* BiAuF6 (space group C2/c): HSE06 calculated energy gap 3.49 eV
* CaEr2Se4 (space group P2/m): HSE06 (remark: 4f levels left out) calculated energy gap 1.87 eV
* Ta6Ni5B4 (space group Imm2): GGA-PBE calculated energy gap 0.00 eV
* zinc-blende beryllium polonide: HSE06 calculated energy gap 2.21 eV